Simulation summary

formula & symmetry & functional & bulk modulus [GPa] & lab value \\
\hline
RhCu$_{3}$Be$_{4}$ & Im$\bar{3}$m & r2SCAN meta-GGA & 171 & - \\
CsSr2LaNi8P8 & P4/nmm & r2SCAN meta-GGA & 70 & - \\
HfZr$_{2}$TiPt$_{4}$ & Pm & r2SCAN meta-GGA & 183 & - \\
BeCO3 & R-3c & r2SCAN meta-GGA & 169 & - \\
VSbO$_{3}$ & Pnma & r²SCAN+U & 156 & - \\
CaTiO$_{3}$ & R3c & r2SCAN meta-GGA & 150 & CaTiO3 (perovskite, Pnma): bulk modulus = 177 GPa (isotropic aggregate) \\
Bi$_{3}$MgZn$_{2}$O$_{8}$ & P$\bar{1}$ & r2SCAN meta-GGA & 77 & - \\
SiC & Pmn2$_{1}$ & r2SCAN meta-GGA & 222 & SiC (phase not stated): bulk modulus = 210 GPa (polycrystal, 298 K) \\
Y$_{4}$Ni$_{3}$ZrO$_{14}$ & R$\bar{3}$m & r²SCAN+U & 201 & - \\
MgHgSn$_{2}$P$_{4}$ & I$\bar{4}$ & r²SCAN+rVV10 & 67 & - \\
TaFeRuIn & F$\bar{4}$3m & r²SCAN+rVV10 & 170 & - \\
Ba$_{2}$Sc$_{2}$SnS$_{6}$ & P$\bar{1}$ & r2SCAN meta-GGA & 40 & - \\
Zn3TiVN5 & P21 & r2SCAN meta-GGA & 170 & - \\
ThV(BO$_{3}$)$_{2}$ & R$\bar{3}$ & r²SCAN+U & 142 & - \\
Nd$_{3}$HgHf$_{3}$SbO$_{14}$ & P3$_{1}$21 & r2SCAN meta-GGA & 176 & - \\
TaO(AsO$_{4}$) & C2 & r2SCAN meta-GGA & 77 & - \\
BiSbTe$_{2}$Se & R3m & r2SCAN meta-GGA & 21 & - \\
Bi$_{2}$Ru$_{2}$O$_{7}$ pyrochlore & - & r2SCAN meta-GGA & 189 & - \\
CsBaP & P4/nmm & r²SCAN+rVV10 & 17 & - \\
Rb$_{2}$WO$_{3}$(TeO$_{3}$) & R3m & r2SCAN meta-GGA & 44 & - \\
Li$_{2}$Sn$_{2}$S$_{3}$ & C2/m & r²SCAN+rVV10 & 32 & - \\
K$_{2}$(NO$_{3}$)(N$_{3}$) & Pmc2$_{1}$ & r²SCAN+rVV10 & 28 & - \\
Co$_{8}$As & I4/mmm & r2SCAN meta-GGA & 158 & - \\
Cs$_{5}$NiO$_{4}$ & Pbca & r²SCAN+U & 14 & - \\